Computed values

Crystal	System	Method	Remark	Isotropic La-139 hyperfine coupling constant of the atom with the largest spin density, charge state 0 [MHz]
extra H atom at an interstitial site near the amorphous La2O3/amorphous HfO2 interface	6.3 Å inside a-La2O3 from interface 2, coordinated by 1 O (q = +1) or 4 La (q = -1)	hybrid DFT (HSE06)	one site in one model; the H stays a proton, with its electrons on the stack's own atoms; this method missed its lab check	318.3